Formula	Case	Method	Remark	E_opt(-1→0) above the valence-band top of monoclinic HfO2 [eV]	E(q = 0, geometry of q = -1) − E(q = 0, relaxed geometry) [eV]	Mass-weighted displacement ΔQ between charge states 0 and -1 [amu^½ Å]
interstitial O near the interface of monoclinic HfO2(001) on amorphous SiO2	0.3 Å into the monoclinic HfO2 from interface 2, bonded to 2 O at charge +2, bonded to 2 Hf + 1 Si at charge -2	DFT-HSE06	one site in one model; a metastable level; this method missed its lab check; includes rebonding	0.31	2.50	5.1